## a-Si3N4 slab terminated by NH2 (4.3 nm⁻²) and NH (4.3 nm⁻²), reaction N-H* + MoCl5 → N-MoCl4* + HCl at a full inhibitor layer of trichloro(propyl)silane (bound by Si(nPr)Cl3 + H* → SiC3H7Cl2* + HCl; 2.6 per nm²), lateral cell area 1.16 nm², under 10 Pa of gas
transition-state theory on r2SCAN+rVV10 results
remark: not checked against measurements; from a constrained structure, not a true saddle; its edge-sharing tetrahedra may be unusually reactive; one patch of a glass that a learned potential made; the slab has a lower form; with estimated vibrations
log10 of the site-normalized net reaction rate in s⁻¹ at 250 °C, with competing channels neglected: -13.4
log10 of the site-normalized net reaction rate in s⁻¹ at 400 °C, with competing channels neglected: -10.9
log10 of the site-normalized net reaction rate in s⁻¹ at 550 °C, with competing channels neglected: -9.2

## dried amorphous SiO2, with strained, exposed Si and 1.4 free OH per nm², reaction O-H* + Ge2H6 → O-GeH2(GeH3)* + H2, 1.45 nm² cell, gas at 10 Pa
transition-state theory on optB88-vdW//r2SCAN+rVV10 results
remark: r2SCAN+rVV10 missed its lab check on sticking probabilities; one patch of a glass that a learned potential made; the slab has a lower form; with estimated vibrations
log10 of the site-normalized net reaction rate in s⁻¹ at 150 °C, with competing channels neglected: -15.3
log10 of the site-normalized net reaction rate in s⁻¹ at 250 °C, with competing channels neglected: -12.5
log10 of the site-normalized net reaction rate in s⁻¹ at 350 °C, with competing channels neglected: -10.6
log10 of the site-normalized net reaction rate in s⁻¹ at 450 °C, with competing channels neglected: -9.2

## clean (111) facet of Cu, reaction Ru(EtCp)2 → C14H17Ru* + H* (by C-H scission; Ru(EtCp)2 = bis(ethylcyclopentadienyl)ruthenium) at a full inhibitor layer of pyrrole (bound by pyrrole → C4H4N* + ½ H2; 4.0 per nm²), less one molecule per cell,, lateral cell area 1.48 nm², under 10 Pa of gas
transition-state theory on rev-vdW-DF2//r2SCAN+rVV10 results
remark: not checked against measurements; assumes that the H is carried off; with estimated vibrations
log10 of the site-normalized net reaction rate in s⁻¹ at 150 °C, with competing channels neglected: -8.6
log10 of the site-normalized net reaction rate in s⁻¹ at 250 °C, with competing channels neglected: -7.1
log10 of the site-normalized net reaction rate in s⁻¹ at 350 °C, with competing channels neglected: -6.0

## clean (110) facet of W, reaction Ru(cymene)(chd) → RuC16H20* + H* + H* (in which further bonds part too; Ru(cymene)(chd) = (1,3-cyclohexadiene)(p-cymene)ruthenium), lateral cell area 1.13 nm², under 10 Pa of gas
transition-state theory on optB88-vdW//r2SCAN+rVV10 results
remark: r2SCAN+rVV10 missed its lab check on sticking probabilities; crowded by its periodic images; from a constrained structure, not a true saddle; other bonds change too; the adsorbed molecule has a nearly broken bond; with estimated vibrations
log10 of the site-normalized net reaction rate in s⁻¹ at 150 °C, with competing channels neglected: 3.9
log10 of the site-normalized net reaction rate in s⁻¹ at 250 °C, with competing channels neglected: 4.1
log10 of the site-normalized net reaction rate in s⁻¹ at 350 °C, with competing channels neglected: 4.1
log10 of the site-normalized net reaction rate in s⁻¹ at 450 °C, with competing channels neglected: 4.0

## clean (0001) facet of Ru, reaction RuCpEt(CO)2 → C9H9O2Ru* + H* (by C-H scission; RuCpEt(CO)2 = dicarbonyl(cyclopentadienyl)(ethyl)ruthenium) at a full inhibitor layer of acetylacetone (enol) (bound by Hacac → C5H7O2* + ½ H2; 2.5 per nm²), less one molecule per cell,, lateral cell area 1.57 nm², under 10 Pa of gas
transition-state theory on rev-vdW-DF2//r2SCAN+rVV10 results
remark: not checked against measurements; assumes that the H is carried off; with estimated vibrations
log10 of the site-normalized net reaction rate in s⁻¹ at 150 °C, with competing channels neglected: 2.4
log10 of the site-normalized net reaction rate in s⁻¹ at 250 °C, with competing channels neglected: 1.3
log10 of the site-normalized net reaction rate in s⁻¹ at 350 °C, with competing channels neglected: 0.7

## amorphous HfO2 with 6.7 OH per 100 Å² of surface, reaction HfCl4 → HfCl3* + Cl* at a full inhibitor layer of ethanethiol (bound by EtSH + OH* → C2H5S* + H2O; 3.3 per nm²), lateral cell area 1.19 nm², under 10 Pa of gas
transition-state theory on optB88-vdW//r2SCAN+rVV10 results
remark: not checked against measurements; from a constrained structure, not a true saddle; one patch of a glass that a learned potential made; the product can fall back, so it assumes a further step that takes 1 s; the top may be a constrained point on the way into the layer; with estimated vibrations
log10 of the site-normalized net reaction rate in s⁻¹ at 150 °C, with competing channels neglected: -2.9
log10 of the site-normalized net reaction rate in s⁻¹ at 250 °C, with competing channels neglected: -3.3
log10 of the site-normalized net reaction rate in s⁻¹ at 350 °C, with competing channels neglected: -4.9

## amorphous Al2O3 with 7.2 OH per 100 Å² of surface, reaction O-[C4H12NSi]* + MoO2Cl2 → O-MoOCl2(O[C4H12NSi])* at a full inhibitor layer of bis(dimethylamino)dimethylsilane (bound by SiMe2(NMe2)2 + H* → SiC4H12N* + C2H7N; 1.8 per nm²), lateral cell area 1.11 nm², under 10 Pa of gas
transition-state theory on optB88-vdW//r2SCAN+rVV10 results
remark: not checked against measurements; one patch of a glass that a learned potential made; the product can fall back, so it assumes a further step that takes 1 s; the slab has a lower form; with estimated vibrations
log10 of the site-normalized net reaction rate in s⁻¹ at 250 °C, with competing channels neglected: -6.7
log10 of the site-normalized net reaction rate in s⁻¹ at 400 °C, with competing channels neglected: -6.0
log10 of the site-normalized net reaction rate in s⁻¹ at 550 °C, with competing channels neglected: -7.4